## Co11Pd3 intermetallic (P3m1), -2.4% biaxial strain in the (0001) plane
EAM (force field) results
atomic volume: 11.7 Å3/atom